First-principles data

F6Li2Rb3 (Fmmm, No. 69) / r²SCAN / mean Rb Bader volume: 24.1 Å^3 / mean Li Bader volume: 3.1 Å^3 / mean F Bader volume: 16.0 Å^3
SrSc2Pd9 (R-3m) / r²SCAN / mean Sr Bader volume: 17.4 Å^3 / mean Sc Bader volume: 12.0 Å^3 / mean Pd Bader volume: 19.1 Å^3